{"formula": "(110)-oriented Fe2MnNi3 surface", "sg": "Amm2", "case": "3.7 Å thick film", "xc": "PBEsol+DMFT", "highest long-lived on-site d-electron moment in the paramagnetic (PM) phase [μ_B]": 3.881, "max. d-shell μ_inst [μ_B]": 3.971}
{"formula": "MnCo2Al", "sg": "Fm-3m", "case": "Ni substituting for Co, 12.5% Ni", "xc": "PBEsol+DMFT", "highest long-lived on-site d-electron moment in the paramagnetic (PM) phase [μ_B]": 3.241, "max. d-shell μ_inst [μ_B]": 3.462}
{"formula": "ε-CoSi", "case": "Mo dopant on a Co site, 1/16 substitution", "xc": "PBEsol+DMFT", "highest long-lived on-site d-electron moment in the paramagnetic (PM) phase [μ_B]": 0.140, "max. d-shell μ_inst [μ_B]": 1.656}
{"formula": "TaV2N", "sg": "C2/m", "case": "(010) surface, 4.4 Å film", "xc": "PBEsol+DMFT", "highest long-lived on-site d-electron moment in the paramagnetic (PM) phase [μ_B]": 0.310, "max. d-shell μ_inst [μ_B]": 1.867, "quasiparticle mass renormalization": 1.296}
{"formula": "Heusler AlCo2Ta", "case": "Ga dopant on a Co site, 1/16 substitution", "xc": "PBEsol+DMFT", "highest long-lived on-site d-electron moment in the paramagnetic (PM) phase [μ_B]": 0.562, "max. d-shell μ_inst [μ_B]": 1.471}
{"formula": "MnNi2Zn", "sg": "P4/mmm", "xc": "PBEsol+DMFT", "highest long-lived on-site d-electron moment in the paramagnetic (PM) phase [μ_B]": 3.490, "max. d-shell μ_inst [μ_B]": 3.634}
{"formula": "FePt2", "sg": "I4_1/amd", "xc": "PBEsol+DMFT", "highest long-lived on-site d-electron moment in the paramagnetic (PM) phase [μ_B]": 2.827, "max. d-shell μ_inst [μ_B]": 2.988}
{"formula": "TiNb2Ge6", "sg": "C222", "xc": "PBEsol+DMFT", "highest long-lived on-site d-electron moment in the paramagnetic (PM) phase [μ_B]": 0.084, "max. d-shell μ_inst [μ_B]": 1.727, "quasiparticle mass renormalization": 1.089}
{"formula": "CCrNNb", "sg": "P4/mmm", "case": "neutral O interstitial defect, 32-atom host supercell", "xc": "PBEsol+DMFT", "highest long-lived on-site d-electron moment in the paramagnetic (PM) phase [μ_B]": 2.438, "max. d-shell μ_inst [μ_B]": 2.853}
{"formula": "Fe13Ge3", "sg": "Pm-3m", "case": "Pd dopant on a Fe site (site 4 of 4), doped with 7.69% palladium", "xc": "PBEsol+DMFT", "highest long-lived on-site d-electron moment in the paramagnetic (PM) phase [μ_B]": 2.453, "max. d-shell μ_inst [μ_B]": 2.676}
{"formula": "(001)-oriented FeGeO3 clinopyroxene surface", "case": "10.0 Å thick film", "xc": "PBEsol+DMFT", "highest long-lived on-site d-electron moment in the paramagnetic (PM) phase [μ_B]": 3.870, "max. d-shell μ_inst [μ_B]": 3.888}
{"formula": "Fe3IrSc2", "sg": "R-3m", "case": "neutral vacancy on the Sc sublattice, 24-atom host supercell", "xc": "PBEsol+DMFT", "highest long-lived on-site d-electron moment in the paramagnetic (PM) phase [μ_B]": 1.609, "max. d-shell μ_inst [μ_B]": 2.295}
{"formula": "CdCoLi2N2", "sg": "Cm", "xc": "PBEsol+DMFT", "highest long-lived on-site d-electron moment in the paramagnetic (PM) phase [μ_B]": 0.484, "max. d-shell μ_inst [μ_B]": 1.689, "quasiparticle mass renormalization": 1.493}
{"formula": "Mn2NbZr", "sg": "Fm-3m", "xc": "PBEsol+DMFT", "highest long-lived on-site d-electron moment in the paramagnetic (PM) phase [μ_B]": 0.363, "max. d-shell μ_inst [μ_B]": 1.941}
{"formula": "CCr2N3W2", "sg": "P-6m2", "case": "Mo dopant on a W site, doped with 25% molybdenum", "xc": "PBEsol+DMFT", "highest long-lived on-site d-electron moment in the paramagnetic (PM) phase [μ_B]": 0.311, "max. d-shell μ_inst [μ_B]": 1.928}
{"formula": "VMoFe2", "sg": "P4/mmm", "case": "(110) surface, 3.9 Å film", "xc": "PBEsol+DMFT", "highest long-lived on-site d-electron moment in the paramagnetic (PM) phase [μ_B]": 0.491, "max. d-shell μ_inst [μ_B]": 1.917, "quasiparticle mass renormalization": 1.547}
{"formula": "Co6CuPd", "sg": "Amm2", "xc": "PBEsol+DMFT", "highest long-lived on-site d-electron moment in the paramagnetic (PM) phase [μ_B]": 1.076, "max. d-shell μ_inst [μ_B]": 1.691, "quasiparticle mass renormalization": 2.905}
{"formula": "Al2InTi3", "sg": "P4/mmm", "case": "Mo dopant on a Ti site (next to 8 Al and 4 Ti), 1/12 substitution", "xc": "PBEsol+DMFT", "highest long-lived on-site d-electron moment in the paramagnetic (PM) phase [μ_B]": 0.343, "max. d-shell μ_inst [μ_B]": 1.739}
{"formula": "(010)-oriented CoSiZr surface", "sg": "P2_1/m", "case": "3.8 Å thick film", "xc": "PBEsol+DMFT", "highest long-lived on-site d-electron moment in the paramagnetic (PM) phase [μ_B]": 0.237, "max. d-shell μ_inst [μ_B]": 1.438, "quasiparticle mass renormalization": 1.218}
{"formula": "FTi", "sg": "R-3m", "case": "free-standing 2D crystal, number of layers: 1", "xc": "PBEsol+DMFT", "highest long-lived on-site d-electron moment in the paramagnetic (PM) phase [μ_B]": 0.072, "max. d-shell μ_inst [μ_B]": 1.552, "quasiparticle mass renormalization": 1.247}
{"formula": "Hf3N7Ti2Zr2", "sg": "C2/m", "xc": "PBEsol+DMFT", "highest long-lived on-site d-electron moment in the paramagnetic (PM) phase [μ_B]": 0.168, "max. d-shell μ_inst [μ_B]": 1.448}
{"formula": "clinopyroxene GeMnO3", "case": "Ga dopant on a Ge site, 1/8 substitution", "xc": "PBEsol+DMFT", "remark": "not the ground state", "highest long-lived on-site d-electron moment in the paramagnetic (PM) phase [μ_B]": 4.860, "max. d-shell μ_inst [μ_B]": 4.874}
{"formula": "Co4RhTa", "sg": "F-43m", "case": "Ni dopant on a Co site, 1/16 substitution", "xc": "PBEsol+DMFT", "highest long-lived on-site d-electron moment in the paramagnetic (PM) phase [μ_B]": 0.617, "max. d-shell μ_inst [μ_B]": 1.556}
{"formula": "HfS4V", "sg": "P-3m1", "case": "neutral vanadium antisite on the Hf site, 36-atom host supercell", "xc": "PBEsol+DMFT", "highest long-lived on-site d-electron moment in the paramagnetic (PM) phase [μ_B]": 1.164, "max. d-shell μ_inst [μ_B]": 1.965}